strontium yttrium oxide in Cmcm, No. 63, vacancy on the Sr sublattice by HSE06 hybrid DFT (remark: further charges may be stable) → (2+/1+) defect level above the top of the valence band 0.01 eV, (2+/1+) defect level below the bottom of the conduction band 4.68 eV, (1+/0) defect level above the top of the valence band 1.09 eV, (1+/0) defect level below the bottom of the conduction band 3.61 eV, (0/2-) defect level above the top of the valence band 1.26 eV, (0/2-) defect level below the bottom of the conduction band 3.44 eV
α-quartz silica in P3221, No. 154, Zr-Ga pair (Zr_Si–Ga_Si) by HSE06 hybrid DFT → (0/1-) defect level above the top of the valence band 1.66 eV, (0/1-) defect level below the bottom of the conduction band 6.13 eV
Cu2Ga2TeS3 in C2, No. 5, Si-on-Ga substitution by HSE06 hybrid DFT → (1+/1-) defect level above the top of the valence band 1.61 eV, (1+/1-) defect level below the bottom of the conduction band 0.16 eV
m-zirconia, La-Ge pair (La_Zr–Ge_Zr) by HSE06 hybrid DFT (remark: the host may rearrange around Ge_Zr–La_Zr(+1)) → (2+/1+) defect level above the top of the valence band 0.26 eV, (2+/1+) defect level below the bottom of the conduction band 4.94 eV, (1+/0) defect level above the top of the valence band 0.30 eV, (1+/0) defect level below the bottom of the conduction band 4.91 eV